Computed values

[r2SCAN with semicore states] non-crystalline In–Ga–Zn oxide with [In]:[Ga]:[Zn] = 1:4:1, Ga atom (bonded to 4 O at 1.81 to 1.92 Å), pristine, quenched model 6 (remark: such values missed their lab check; a learned potential made the glass; the sign means little, as η is near 1): ⁷¹Ga quadrupolar coupling constant C_Q = -18.9 MHz
[LAK on r2SCAN geometries] amorphous In-Ga-Zn oxide (In:Ga:Zn = 1:1:4), Ga atom (bonded to 4 O; 3.24 Å from the defect) at an O vacancy holding two H (charge 0; as two H on metals; the missing O was bonded to 1 In, 1 Ga and 2 Zn; nearest metals Ga at 1.8 Å, Zn at 2.1 Å, In at 2.4 Å, Zn at 2.6 Å and Ga at 3.3 Å) (remark: such values missed their lab check; a learned potential made the glass): ⁷¹Ga quadrupolar coupling constant C_Q = -13.4 MHz